DFT results

HfZr₂O (space group C2, monoclinic) by DFT (r2SCAN) -> avg. distance from Zr to its 2 NNs 2.276 Å, avg. distance from Hf to its 2 NNs 2.234 Å